{"formula": "CeCuAl", "sg": "P-62m, #189", "xc": "r²SCAN", "calculated density [g/cc]": 6.33, "E_compound − E_competing phases [meV/atom]": 8, "E_coh [eV per atom]": 4.18, "total density of states (TDOS) at EF [per eV per atom]": 1.07}